Simulation summary

The (001) surface of La3Co (space group Pnma) (6.5 Å film) was studied in r2SCAN+rVV10, where its theoretical band gap equals 0.00 eV. In experiments on bulk La3Co (D0_11, Pnma), the band gap is 0 eV (a metal, no gap).
Within DFT (r2SCAN), the Ir<sub>2</sub>Zr<sub>2</sub>La(100) surface (space group I4/mmm, no. 139) (t<sub>film</sub> = 4.5 Å) is found to have a theoretical band gap of 0.00 eV.
Ta3WRu2 (space group Imma) was studied in HISS, where its theoretical band gap equals 0.00 eV.
Within rev-vdW-DF2, H<sub>3</sub>CdSBr<sub>3</sub> (space group P1, no. 1) is found to have a theoretical band gap of 2.32 eV.